- Cd$_2$HgSe$_3$ [Cc, No. 9]: r²SCAN+rVV10 mean atoms-in-molecules (AIM) charge on Hg 0.44 e, mean atoms-in-molecules (AIM) charge on Cd 0.81 e, mean atoms-in-molecules (AIM) charge on Se -0.69 e